DFT results

| compound | space group | system | functional | result | expt. |
|---|---|---|---|---|---|
| orthorhombic Ba2LaGaSe5 | Cmc21 | - | r2SCAN+rVV10 shifted to the HSE06 gap | zero-frequency electronic refractive index 2.44; high-frequency dielectric constant ε∞ 5.94; optical constant n at 589 nm 2.66; birefringence Δn at long wavelengths 0.073; optical birefringence at 589 nm 0.148; threshold energy for direct absorption of 1 per micrometer 1.93 eV | - |
| H3PO4 | P21/c | - | r2SCAN+rVV10 | energy above the convex hull 0.0 meV atom⁻¹; cohesive energy of the solid 4.38 eV per atom; volumetric mass density 2.15 g/cm^3 | cohesive energy = 3243.3 kJ/mol (298 K), density = 2 g/cm³ (monoclinic, single crystal, 298 K, X-ray lattice constants) |
| monoclinic PbVO2(PO4) | P21/c | - | r2SCAN shifted to the HSE06 gap | threshold energy for direct absorption of 1 per micrometer 3.74 eV; calculated offset of the absorption onset above the band gap 0.09 eV; threshold energy for direct absorption of 10 per micrometer 3.97 eV; optical absorption coefficient for vertical transitions at a wavelength of 589 nm 0.00 per μm; maximum theoretical PV efficiency for a 0.5-micrometer-thick absorber (direct absorption only) 0.5 % | - |
| monoclinic Ag2IrF8 | C2/m | 193Ir Mössbauer parameters | r2SCAN+rVV10 | isomer shift (IS) at the Ir site relative to Ir metal -0.74 mm/s | - |
| tetragonal La2ScAg2 | P4/mbm | - | r2SCAN | CIE 1976 lightness 76; a* 3; b* coordinate in CIELAB colour space 5; metric chroma C*ab 6 | - |
| monoclinic La6SiSe2S3 | C2/m | - | r2SCAN+rVV10 | DOS(EF) 0.39 per eV per atom | - |
| tetragonal Ca2LaBiN | P4/mmm | - | r2SCAN+rVV10 | formation energy per atom -1.18 eV per atom | - |
| tetragonal LaMg9Rh2 | I41/amd | - | r2SCAN | ε″ (interband, 3 eV) 8.6; ε″ (interband, 5 eV) 3.9 | - |
| Sr2NiCu3 | Fmmm | - | r2SCAN | occupation n_3d per Ni atom 9.1; EF-referenced center of mass of the occupied Ni 3d partial DOS -1.18 eV; occupation n_3d per Cu atom 9.8; EF-referenced center of mass of the occupied Cu 3d partial DOS -2.91 eV | - |
| monoclinic Mg5Ga5Al2 | C2/m | - | r2SCAN | C44 24.3 GPa; C55 24.8 GPa; C66 21.9 GPa; C15 2.0 GPa; C25 4.5 GPa; C35 7.7 GPa | - |
| Ti3TeCl7 | P3m1 | - | r2SCAN+U+rVV10 | first-order pressure coefficient of the electronic gap -35.4 meV/GPa; calculated band gap volume deformation potential 0.47 eV; calculated hydrostatic deformation potential of the lowest direct gap (dE/d ln V) 0.38 eV; log-log slope of magnetic moment versus volume 0.02; modulus of hydrostatic compression 13.4 GPa | - |
| monoclinic VFe2Pt8 | C2/m | - | r2SCAN | C46 9.2 GPa | - |
| La2AgScTe5 | Cmc21 | - | r2SCAN+rVV10 shifted to the HSE06 gap | refractive index for 589 nm light polarised parallel to the a-axis 3.78; RI at 589 nm (along b) 4.26; refractive index nc at 589 nm 4.14 | - |
| BaPd2Au | R-3m | - | r2SCAN | bulk elastic modulus 91 GPa | - |
| orthorhombic La3Ag4Al4 | Immm | - | r2SCAN | occupation n_3p per Al atom 2.4; EF-referenced center of mass of the occupied Al 3p partial DOS -1.92 eV | - |
| tetragonal CoFeCrO4 | P41 | - | r2SCAN+U | total magnetic moment per atom 0.14 Bohr magnetons per atom | CoFeCrO4 (spinel, Fd-3m): saturation moment per atom = 0.143 μB |